Computed values

formula; space group; case; functional; result
triclinic CsRbSn4Cl5Br5; P1; -; HSE06@PBE; calculated band-gap energy 3.75 eV
tetragonal CsO2 (100); I4/mmm; 6.7 Å thick film; PBE+D3; density of states within about 0.2 eV of the Fermi energy 2.365 states/eV per atom
orthorhombic Ba2AlSb; Amm2; -; PET-OMat-S (machine-learned potential); "modulus of rigidity (Hill average) 15.28 GPa; polycrystalline Young's modulus (Hill) 38.78 GPa; ν (Hill average) 0.269; longitudinal wave velocity of the polycrystalline aggregate 3.241 km s⁻¹; shear sound speed (polycrystalline) 1.823 km s⁻¹; elastic Debye temperature θD 179.3 K"
Li3Ga2AlS6; C2/m; -; WC; formation energy from the elements -1.13 eV/atom